Calculated properties

formula	case	theory	remark	result
α-cristobalite SiO2(101) with 4.9 single silanols per nm²	reaction O-Mo(NtBu)2(NMe2)* + H2O + H2O → O-Mo(NtBu)2(OH)* + HNMe2 + H2O (co-reactant's ligand exchange; following O-H* + Mo(NtBu)2(NMe2)2 → O-Mo(NtBu)2(NMe2)* + HNMe2; the grafted Mo is bonded to one O of the surface), 1.63 nm² cell	r2SCAN+rVV10	-	d(H–O) at the TS (bond formed) 1.63 Å; d(H–N) at the TS (bond formed) 1.32 Å; d(Mo–O) at the TS (bond formed) 2.39 Å; transition-state interatomic distance of the O–H bond broken in the reaction, smaller of two values 1.00 Å; TS bond length of the longer of the two O–H bonds that are cleaved 1.19 Å; TS bond length of the Mo–N bond that is cleaved 2.10 Å
amorphous HfO2 film surface with an areal OH density of 6.7/nm²	reaction Hthd → thd* + H* (by O-H scission; Hthd = 2,2,6,6-tetramethyl-3,5-heptanedione (enol)), surface cell area 2.39 nm²	r2SCAN+rVV10	an unconfirmed saddle; one patch of a glass that a learned potential made; other bonds change too	d_TS(H–O) of the bond formed in the reaction 1.31 Å; d_TS(O–Hf) of the bond formed in the reaction 2.21 Å; d_TS(O–H) of the bond cleaved in the reaction 1.13 Å; lower limit on the imaginary-mode wavenumber at the TS 106 cm-1
amorphous Al2O3 film surface with an areal OH density of 7.2/nm²	reaction nPrCOOH → C4H7O2* + H* (by O-H scission; nPrCOOH = butanoic acid), surface cell area 1.11 nm²	r2SCAN+rVV10	one patch of a glass that a learned potential made; the slab has a lower form	d_TS(H–O) of the bond formed in the reaction 1.14 Å; d_TS(O–Al) of the bond formed in the reaction 1.87 Å; d_TS(O–H) of the bond cleaved in the reaction 1.33 Å; lower limit on the imaginary-mode wavenumber at the TS 210 cm-1
β-Si3N4(0001) with 6.0 OH/nm² and 6.0 NH/nm²	reaction OH* + Hacac → acac* + H2O (Hacac = acetylacetone (enol)), surface cell area 1.50 nm²	r2SCAN+rVV10	the slab has a lower form	d_TS(H–O) of the bond formed in the reaction 0.98 Å; d_TS(Si–O) of the bond formed in the reaction 1.87 Å; d_TS(O–H) of the bond cleaved in the reaction 1.79 Å; d_TS(Si–O) of the bond cleaved in the reaction 1.81 Å; lower limit on the imaginary-mode wavenumber at the TS 149 cm-1; ZPE correction to the transition-state energy, relative to the separated reactants 0.00 eV
amorphous WO3 with 4.1 OH per nm² (a model of tungsten's native oxide)	reaction C2H3O2* + H* → AcOH at a full inhibitor layer of acetic acid (bound by AcOH + OH* → C2H3O2* + H2O; 3.4 per nm²), 1.46 nm² cell	r2SCAN+rVV10	one patch of a glass that a learned potential made	d_TS(H–O) of the bond formed in the reaction 1.17 Å; d_TS(O–H) of the bond cleaved in the reaction 1.26 Å; d_TS(O–W) of the bond cleaved in the reaction 1.99 Å; lower limit on the imaginary-mode wavenumber at the TS 780 cm-1; ZPE correction to the barrier -0.06 eV
amorphous TiO2 with 4.1 OH per nm²	reaction OH* + BuSH → SBu* + H2O (BuSH = butanethiol), 1.46 nm² cell	r2SCAN+rVV10	one patch of a glass that a learned potential made	d_TS(H–O) of the bond formed in the reaction 1.16 Å; d_TS(Ti–S) of the bond formed in the reaction 2.51 Å; d_TS(S–H) of the bond cleaved in the reaction 1.69 Å; d_TS(Ti–O) of the bond cleaved in the reaction 1.98 Å; lower limit on the imaginary-mode wavenumber at the TS 214 cm-1; ZPE correction to the transition-state energy, relative to the separated reactants 0.02 eV
hydroxylated monoclinic ZrO2(-111) facet bearing 4.5 bridging OH groups per square nanometer	reaction C2H3O2* + H2O → AcOH + OH* at a full inhibitor layer of acetic acid (bound by AcOH + OH* → C2H3O2* + H2O; 4.5 per nm²), surface cell area 1.33 nm²	r2SCAN+rVV10	the saddle may be that of another motion	d_TS(H–O) of the bond formed in the reaction 0.98 Å; d_TS(O–Zr) of the bond formed in the reaction 2.05 Å; d_TS(O–H) of the bond cleaved in the reaction 2.82 Å; O-Zr interatomic distance at the TS geometry (shorter of two bonds broken in the reaction) 2.38 Å; oxygen–zirconium distance in the transition state for the longer of the two such bonds broken in the reaction 4.56 Å; lower limit on the imaginary-mode wavenumber at the TS 104 cm-1